Task: estimate the r²SCAN and r²SCAN+rVV10 result for Ba₂BiInS₅ in Cmc2₁ (remark: signs depend on the cell's orientation).
Answer: r51 (ionic) -4.39 pm/V, r33 (ionic) -1.04 pm/V, r42 (ionic) -0.34 pm/V, r23 (ionic) -0.27 pm/V and r13 (ionic) -0.26 pm/V

Task: estimate the r2SCAN result for Ho₃CuSiS₇ in P6₃ (remark: signs depend on the cell's orientation).
Answer: r33 (ionic) -0.77 pm/V, r13 (ionic) 0.92 pm/V, r51 (ionic) 0.10 pm/V and r41 (ionic) -0.02 pm/V

Q: What does r2SCAN give for AgCu₂PS₄ in Pmn2₁ (remark: signs depend on the cell's orientation)?
A: The r33 (ionic) is 0.83 pm/V, the r23 (ionic) is -0.90 pm/V, the r42 (ionic) is -0.55 pm/V, the r13 (ionic) is -0.56 pm/V and the r51 (ionic) is -0.53 pm/V.

Q: What does r2SCAN give for SrZn(AsO₄)(OH) in P2₁2₁2₁ (remark: signs depend on the cell's orientation)?
A: The r41 (ionic) is -0.41 pm/V, the r63 (ionic) is -0.26 pm/V and the r52 (ionic) is -0.25 pm/V.

Task: estimate the r2SCAN result for AgZn₂AlS₄ in I4̄2m (remark: signs depend on the cell's orientation).
Answer: r41 (ionic) 0.78 pm/V and r63 (ionic) 0.67 pm/V

Q: What does r2SCAN give for MgZn₇O₈ in P3m1 (remark: signs depend on the cell's orientation)?
A: The r33 (ionic) is -0.04 pm/V, the r13 (ionic) is -0.37 pm/V, the r51 (ionic) is -0.10 pm/V and the r22 (ionic) is -0.12 pm/V.

Task: estimate the r2SCAN result for MgCd2O3 in Cmc21 (remark: signs depend on the cell's orientation).
Answer: r33 (ionic) -0.77 pm/V, r13 (ionic) -0.66 pm/V, r51 (ionic) -0.17 pm/V, r23 (ionic) -0.41 pm/V and r42 (ionic) -0.10 pm/V

Q: What does r2SCAN give for Bi₂MgSnO₆ in R3 (remark: signs depend on the cell's orientation)?
A: The r51 (ionic) is 10.3 pm/V, the r13 (ionic) is 9.49 pm/V, the r33 (ionic) is 9.12 pm/V, the r22 (ionic) is 5.07 pm/V, the r11 (ionic) is 2.70 pm/V and the r41 (ionic) is 2.23 pm/V.

Task: estimate the r²SCAN and r²SCAN+rVV10 result for ZnInGaTe2Se2 in P1 (remark: signs depend on the cell's orientation).
Answer: r52 (ionic) -0.67 pm/V, r41 (ionic) -0.73 pm/V, r63 (ionic) -0.19 pm/V, r43 (ionic) -0.51 pm/V, r22 (ionic) -0.39 pm/V and r32 (ionic) -0.15 pm/V

Task: estimate the r²SCAN and r²SCAN+rVV10 result for BSeF in R3m (remark: signs depend on the cell's orientation).
Answer: r51 (ionic) 0.85 pm/V, r33 (ionic) -0.59 pm/V, r22 (ionic) 0.71 pm/V and r13 (ionic) 0.10 pm/V

Task: estimate the r2SCAN result for HfZrRh2Sb2 in R3m (remark: signs depend on the cell's orientation).
Answer: r33 (ionic) -1.39 pm/V, r22 (ionic) 0.98 pm/V, r13 (ionic) 0.70 pm/V and r51 (ionic) 0.70 pm/V

Q: What does r²SCAN and r²SCAN+rVV10 give for KNdGeS₄ in P2₁ (remark: signs depend on the cell's orientation)?
A: The r22 (ionic) is -1.76 pm/V, the r32 (ionic) is 0.70 pm/V, the r12 (ionic) is 0.58 pm/V, the r52 (ionic) is -0.72 pm/V, the r43 (ionic) is 0.08 pm/V and the r61 (ionic) is -0.03 pm/V.

Q: What does r2SCAN give for GeRuS in Pmn2₁ (remark: signs depend on the cell's orientation)?
A: The r33 (ionic) is 1.20 pm/V, the r51 (ionic) is 1.48 pm/V, the r13 (ionic) is 0.63 pm/V, the r23 (ionic) is 0.93 pm/V and the r42 (ionic) is 0.61 pm/V.

Q: What does r2SCAN give for Mg2InNbN4 in Pmn21 (remark: signs depend on the cell's orientation)?
A: The r51 (ionic) is -0.34 pm/V, the r13 (ionic) is -0.10 pm/V, the r23 (ionic) is 0.11 pm/V, the r42 (ionic) is 0.01 pm/V and the r33 (ionic) is -0.55 pm/V.

Task: estimate the r2SCAN result for AlNb3(PO4)6 in R3 (remark: signs depend on the cell's orientation).
Answer: r33 (ionic) 1.25 pm/V, r11 (ionic) 0.76 pm/V, r22 (ionic) -0.32 pm/V, r13 (ionic) -0.36 pm/V, r51 (ionic) 0.10 pm/V and r41 (ionic) -0.21 pm/V

Task: estimate the r2SCAN result for La₃AlO₆ in Cmc2₁ (remark: signs depend on the cell's orientation).
Answer: r51 (ionic) -1.30 pm/V, r13 (ionic) -1.06 pm/V, r23 (ionic) -1.20 pm/V, r33 (ionic) 0.02 pm/V and r42 (ionic) -0.17 pm/V